DFT results

W2TaHfC4 [P-3m1] by r2SCAN => mass density 14.72 g/cm³, energy of cohesion 8.00 eV atom⁻¹, density of states at the Fermi level 0.388 per eV per atom
HfNb2O7 [Pa-3] by r2SCAN => mass density 4.07 g/cm³, energy above the lowest-energy combination of other phases 86 meV per atom, energy of cohesion 6.99 eV atom⁻¹